DFT results

formula & symmetry & functional & heat of formation [eV per atom] \\
\hline
MgPdTeO$_{6}$ & P-31c & r²SCAN & -1.34 \\